rev-vdW-DF2 run on W_ad on the Se-terminated surface of free-standing monolayer WSSe (Janus 2H) (remark: the same atoms are lower as another defect; not checked against measurements) finished: zero-charge defect formation energy, bcc tungsten metal reservoir = 7.50 eV
r2SCAN+rVV10//rev-vdW-DF2 run on AlH(CH3)Cl/Al3Sc(111) with mixed Al/Sc termination (remark: the same calculation in rev-vdW-DF2 missed its lab check on binding energies; some starts fell apart, so it may be short-lived) finished: Gibbs free energy change on adsorption (harmonic) at 200 °C and 10 Pa = -0.56 eV, Gibbs free energy change on adsorption (harmonic) at 300 °C and 10 Pa = -0.29 eV, Gibbs free energy change on adsorption (harmonic) at 400 °C and 10 Pa = -0.03 eV